Simulation summary

At the DFT (PBE) level, monoclinic Ca2FeSbO6 (#11) (+1.5% equibiaxial strain in (100)) (remark: not the ground state) shows a lattice parameter a of 5.439 Å, a lattice parameter b of 7.885 Å, a unit-cell parameter c of 5.752 Å, a mass density of 4.763 g/cc, an avg. NN distance rNN of 2.083 Å and a shortest bond length from Sb to its first coordination sphere of 1.997 Å. According to PBE+D3(BJ), AlB5N6 (R32) (-2% biaxial strain in the (0001) plane) has a lattice parameter a of 4.436 Å, a unit-cell parameter c of 19.35 Å, a mass density of 2.494 g/cc, an avg. NN distance rNN of 1.457 Å, a shortest bond length from Al to its first coordination sphere of 1.696 Å and a longest Al–X distance (X = first-shell neighbor) of 1.696 Å.